Computed values

Within DFT-PBE, ZrNbN2 in P4/mmm (-2.4% biaxial strain in the (110) plane) is found to have a strain normal to the (110) plane of 1.107 %. MnCoSn4 in I422 (+2.25% biaxial strain in the (110) plane) was studied in DFT-PBE (remark: doubtful), where its strain normal to the (110) plane equals -1.072 %. Within DFT-PBEsol, Fe6PtNi in P4/mmm (-2.25% biaxial strain in the (110) plane) is found to have a strain normal to the (110) plane of 3.226 %. Ba2RuNbO6 in P4/mmm (+2.4% biaxial strain in the (110) plane) was studied in DFT-PBE, where its strain normal to the (110) plane equals -1.581 %. Within DFT-PBE, TiVO4 in I-4m2 (-3% biaxial strain in the (110) plane) is found to have a strain normal to the (110) plane of 3.144 %. Within DFT (r2SCAN), strontium iron niobate in P4/mmm (+4.5% biaxial strain in the (110) plane) is found to have a strain normal to the (110) plane of -2.949 %. Within DFT (LDA), Ba2SrCaTi4O12 in I4/mmm (-1% biaxial strain in the (110) plane) is found to have a strain normal to the (110) plane of 0.718 %. VNbO4 in P-421m (-0.8% biaxial strain in the (110) plane) was studied in DFT-PBEsol, where its strain normal to the (110) plane equals 0.324 %.